Computed values

formula; system; method; remark; initial-state indium 1s core-electron binding energy minus its mean value in the film without defects [eV]; initial-state In 1s core-level binding energy shift relative to the same atom in the defect-free structure [eV]
amorphous InGaZnO₄ quenched at 3 K/ps; "In atom (bonded to 5 O and 1 H; to 6 O without the defect; 2.06 Å from the defect) at an O vacancy holding one H (charge +1; as H on metal; the missing O was bonded to 2 In and 1 Zn; nearest metals Zn at 1.8 Å, In at 2.1 Å, In at 2.1 Å, Ga at 3.3 Å and Zn at 3.5 Å)"; r²SCAN; "not checked against measurements; a learned potential made the glass; without the cell's charged background, about 0.2 eV higher per unit of positive charge; with the core hole its sign may differ"; 0.48; 0.68
amorphous In-Ga-Zn oxide (In:Ga:Zn = 4:1:1); "In atom (bonded to 5 O; 3.67 Å from the defect) at an O vacancy holding two H (charge +2; as one H on metal and a hydroxyl; the missing O was bonded to 4 In; nearest metals In at 2.1 Å, In at 2.2 Å, In at 2.3 Å, In at 2.7 Å and In at 3.6 Å)"; r²SCAN; "not checked against measurements; a learned potential made the glass; includes a lasting rearrangement of the glass; without the cell's charged background, about 0.2 eV higher per unit of positive charge; with the core hole its sign may differ"; -0.23; 0.05